First-principles data

With r²SCAN+U, we obtain for Co2Pd2O7 in Fd-3m (at 600 K) an ω at 50% κ$_{ph}$ accumulation (100 nm grains) of 91 cm⁻¹ and an ω at 90% κ$_{ph}$ accumulation (100 nm grains) of 309 cm⁻¹.
With DFT-r2SCAN, we obtain for β-Na$_2$CuP$_2$O$_7$ a closest P–O contact distance of 1.50 Å, a closest Cu–O contact distance of 1.91 Å and a closest Na–O contact distance of 2.30 Å.